crystal  symmetry  method  result
orthorhombic Fr3MnO4  #44  r²SCAN+U+rVV10  mean Bader charge on francium atoms 0.86 e; mean Bader charge on manganese atoms 1.94 e; mean Bader charge on oxygen atoms -1.13 e
tetragonal CaGd4ON4  #87  r2SCAN  mean Bader charge on calcium atoms 1.47 e; mean Bader charge on gadolinium atoms 1.87 e; mean Bader charge on oxygen atoms -1.48 e; mean Bader charge on nitrogen atoms -1.87 e
MnPd2Au9  P4/mmm  r2SCAN  mean Bader charge on manganese atoms 1.11 e; mean Bader charge on palladium atoms 0.06 e; mean Bader charge on gold atoms -0.14 e
ZnSn(SO4)3  R3c  r2SCAN  mean Bader charge on zinc atoms 1.56 e; mean Bader charge on tin atoms 2.79 e; mean Bader charge on sulfur atoms 4.14 e; mean Bader charge on oxygen atoms -1.40 e